DFT results

With HSE06 on r²SCAN geometries, we obtain for an In atom (with a share of the trapped electrons; neighbours O at 2.14 and 2.20 Å; nearest metal Zn at 2.62 Å; 3.81 Å from the defect) at an O vacancy holding one H (charge -1; as H on metal; the missing O was bonded to 1 Ga and 2 Zn; nearest metals Ga at 1.9 Å, Zn at 2.0 Å, Zn at 2.5 Å, Zn at 3.5 Å and Zn at 3.6 Å) in non-crystalline In–Ga–Zn oxide with [In]:[Ga]:[Zn] = 1:1:4 (remark: such values missed their lab check, which had only other elements; a learned potential made the glass; metals trap two of the electrons, and in HSE06 such forms are almost never as stable as charge +1; includes a lasting rearrangement of the glass) a ¹¹⁵In nuclear quadrupole coupling constant (C_Q) of 479 MHz and a quadrupolar asymmetry of 0.74. With HSE06 on r²SCAN geometries, we obtain for an extra Co atom in porous organosilicate dielectric (SiCOH) with 2 CH3 : 3 Si (charge +1, mean over cells) (remark: not checked against measurements; the glass is a bond-switching model; a saddle is unconfirmed; a lower path may be missing) a ΔE‡ for 10 Å migration from the lowest-energy site of 0.84 eV. Calculations on Bi adatom on free-standing graphene with a 21.8° tilt grain boundary of pentagon-heptagon pairs (at the transition state for passing through) with r²SCAN+rVV10 yield an out-of-plane distance from the centre plane of the sheet of 0.04 Å, a net Bader charge of Bi of 1.41 e, a Hirshfeld magnetic moment of Bi of 0.29 μB, a total spin magnetic moment of 0.98 μB, a distance of closest approach between Bi and C atoms of 2.06 Å and a distortion energy of the sheet of 12.81 eV. Calculations on a bilayer of α-In2Se3-type Ga2S3 (fourfold side up) on α-In2Se3-type Ga2S3 (fourfold side down) in AbBcA CaBbC stacking (sites lettered from the bottom, anions in capitals) with rev-vdW-DF2 with spin-orbit coupling (remark: not checked against measurements) yield a calculated band gap Eg of 1.53 eV. With r²SCAN+rVV10, we obtain for polar orthorhombic (Pca21) ZrO2 with Mg on 3.12% of the cation sites and compensating vacancies on 1.56% of the O sites (clamped to the polar phase's (001) plane at -1% biaxial strain, in its own lowest orientation, one quasi-random Zr31MgO63 cell) (remark: not checked against measurements) a relative energy (polar Pca2_1 film = 0) of 0.0 meV per formula unit. With RPBE//rev-vdW-DF2, we obtain for SiH3N(C(CH3)(NCH3))(CH3) adsorbed on Sc/Si-terminated ScSi(010) (axes c < a < b) (remark: the same calculation in rev-vdW-DF2 missed its lab check on binding energies) a harmonic free energy of adsorption at 10 Pa and 200 °C of 0.66 eV, a harmonic free energy of adsorption at 10 Pa and 300 °C of 0.99 eV and a harmonic free energy of adsorption at 10 Pa and 400 °C of 1.31 eV. With r2SCAN, we obtain for Th at the coincidence boundary between Ir (111) and hexagonal wurtzite AlN (000-1) terminated by N (one solute atom per 0.77 nm², matched at 4:3 surface cells, rotated by 30°, AlN strained by 1% and 1%) (remark: not checked against measurements; an idealized interface, with no sites tried inside the AlN) an E_seg at the most favorable segregation site, relative to a substitutional site in bulk Ir (negative if bound) of -4.16 eV. With PBEsol, we obtain for perovskite SrTiO3 with 3 Ba for Sr in 4 formula units (lowest arrangement found, (110) film at 0% biaxial strain, space group Pm) (remark: not checked against measurements; for one orientation of the dopants) a strain-induced energy change ΔE from the zero-stress state of -0.2 meV per formula unit and an average in-plane stress (tensile positive) of 0.2 GPa. With rev-vdW-DF2//r²SCAN+rVV10, we obtain for the reaction [C2H2N3]H* + HfCp(NMe2)3 → [C2H2N3]Hf(C5H5)(NMe2)2* + HNMe2 (HfCp(NMe2)3 = (cyclopentadienyl)tris(dimethylamido)hafnium) at a full inhibitor layer of 1,2,4-triazole (bound by triazole → C2H3N3*; 3.8 per nm²) on clean Ru(0001) surface (1.57 nm² cell) (remark: not checked against measurements) an ETS − E(separated reactants) of 0.96 eV, a reaction barrier from the adsorbed state of 1.72 eV, a ΔE, separated reactants → adsorbed products of 0.25 eV and an overall reaction energy, separated reactants to separated products of 0.64 eV. Calculations on the reaction [C5H7O2]* + Mo(MeCp)(CO)2(NO) → [C5H7O2]Mo(MeCp)(CO)(NO)* + CO (Mo(MeCp)(CO)2(NO) = dicarbonyl(methylcyclopentadienyl)(nitrosyl)molybdenum) at a full inhibitor layer of acetylacetone (enol) (bound by Hacac → C5H7O2* + ½ H2; 2.7 per nm²) on clean W(110) surface (1.48 nm² cell) with r²SCAN+rVV10 (remark: a spectator ligand has slipped on or left its metal; an unconfirmed saddle) yield a reacting Mo-O distance at the transition state of 2.21 Å and a reacting Mo-C distance at the transition state of 3.29 Å. Calculations on the tungsten–vacancy pair moving on the aluminum sublattice in aluminium (Al) (path: the lowest for long-range travel) with PBEsol (remark: this method missed its lab check) yield a minimum eigenvalue of ΔPij = Pij(saddle) − ⟨Pij(ground state)⟩, averaged over orientations, P being the elastic dipole tensor (positive for expansion) of -3.9 eV, a middle eigenvalue of ΔP = P_saddle − ⟨P_ground state⟩, with ⟨ ⟩ the average over orientations (positive for lattice expansion) of 1.3 eV and a maximum eigenvalue of the elastic dipole difference P_saddle − ⟨Pgs⟩, with ⟨ ⟩ the average over orientations (positive = expansive) of 7.5 eV. With r²SCAN with HSE06 band edges, we obtain for Ba on C's site in C [Fd-3m] (remark: not converged with the cell's size; such peaks were too low in GaN) an emission peak energy for radiative electron capture in charge state +1 of 3.18 eV. Calculations on Ni on B's site in cubic BAs [F-43m] (charge -1, 2 unpaired electrons) with r2SCAN yield a Ni displacement from the ideal lattice site of 0.10 Å. Calculations on a Zn atom (bonded to 5 O at 1.92 to 2.23 Å; 0.3 Å into the amorphous InGaZnO4 from the interface) in a stack of amorphous HfO2 on an amorphous InGaZnO4 substrate with HSE06 (remark: one small model of the interface) yield a ground-state IAO charge of Zn of 1.53 e. With PBE0-D3(BJ)/SMD//B3LYP-D4, we obtain for the breaking of the Si–Cl bond in SiCl2(OH)-Cl by aqueous OH⁻ (3 further explicit waters, etchant at 1 mol/L, associative path) (remark: this method missed its lab check) a ΔG(separated reactants → reactant complex) at 25 °C of -51.6 kJ/mol, a ΔG_TS1 relative to the sum of the isolated reactants (Si–O bond making, T = 25 °C) of 13.4 kJ/mol, a ΔG(INT) vs. separated reactants (adduct, 25 °C) of 10.9 kJ/mol, a Gibbs free energy of TS2 (Si–Cl bond cleavage with 3 H transfers) relative to the separated reactants at 25 °C of 20.8 kJ/mol and a Gibbs free energy change from the separated reactants to the product complex at 25 °C of -132.2 kJ/mol. Calculations on gaseous Ir(allyl)(CO)2⁻ (doublet, anion of: (allyl)dicarbonyliridium) with ωB97X-D3(BJ) yield a minimum center–ligand bond length r(Ir–C) of 1.874 Å, a maximum Ir–C distance (central atom to ligand) of 2.168 Å, a C-Ir-C bond angle of 98 °, a smallest C-Ir-allyl angle of 130 degrees and a largest C-Ir-allyl angle of 131 degrees.